r2SCAN ΔSCF on r2SCAN+rVV10 geometries gives a Ti atom (bonded to 4 F, and to O of the surface) of intact adsorbed TiF4 on (101) face of alpha-cristobalite SiO$_{2}$ with 2.4 O-bound trimethylsilyl groups and 2.4 OH groups per square nanometre (surface coverage 0.61 nm⁻²) (remark: not checked against measurements; one of several forms of this termination; less sure for a transition metal in a compound) a Ti 2p3/2 initial-state shift vs. Ti bound to 4 F in TiF$_{4}$(g) of -0.66 eV.
r2SCAN ΔSCF on r2SCAN+rVV10 geometries gives a Ti atom (in Cl3Ti; bonded to 3 Cl, and to O and F of the surface) of reacted TiCl4 (split into Cl3Ti (on F, O and Zn) and Cl (on Zn)) on fluorinated wurtzite ZnO(10-10) with 11.9 F per nm² (surface coverage 0.75 nm⁻²) (remark: not checked against measurements; the surface is metastable, as it has a lower form; other products may be lower; less sure for a transition metal in a compound) a Ti 2p3/2 initial-state shift vs. Ti bound to 4 Cl in TiCl$_{4}$(g) of 1.26 eV.